| compound | space group | system | theory | remark | calculated band gap [eV] | measured |
|---|---|---|---|---|---|---|
| AuAlS₂ | C2/c | - | GGA-PBEsol | - | 0.60 | - |
| HfNi₂Si₂ | I4/mmm | +2% axial strain in the [001] direction | HSE | - | 0.00 | - |
| NiAs-type PtBi | P63/mmc | - | r²SCAN | - | 0.00 | band gap = 0 eV (B8_1, a metal, no gap) |
| YZrCu₂In₂ | P-6m2 | - | HSE | - | 0.00 | - |
| Li₂TlBiO₄ | I-42m | - | r²SCAN | - | 1.39 | - |
| GeBi4Te7 | P-3m1 | - | HLE17 | - | 0.96 | band gap = 0.21 eV (electrical resistivity) |
| ZnI2 | P-3m1 | on the lattice of ZnAt2 | DD-r2SCANH | - | 3.77 | unstrained ZnI2 (I41/acd): band gap = 4.75 eV |
| GdMnFeSi2 | I-4m2 | - | GGA-PBEsol | - | 0.00 | - |
| YSc₃Pt₄Sb₄ | P-43m | - | PBEsol0 | - | 1.67 | - |
| SnCl₃ | C2/m | under an applied pressure of 6 GPa | HSEsol | doubtful: the cells may differ in a second way, such as a distortion that only some of them made, so their differences needn't come from the stated change | 2.57 | - |
| ZrPtIn | F-43m | - | MS2 | - | 0.00 | - |
| WTiC | P-3m1 | - | HSE | - | 0.00 | - |